DFT results

| Compound | Space group | System | Functional | Result |
|---|---|---|---|---|
| Rb2CaCd2Te4 | C2/m, #12 | - | PBEsol | calculated smallest direct gap 1.329 eV |
| Al7NP6 | I-4m2, #119 | on the lattice of Ga7NP6 | r2SCAN | lowest optical phonon at the zone centre (negative if imaginary) 84.15 cm⁻¹ |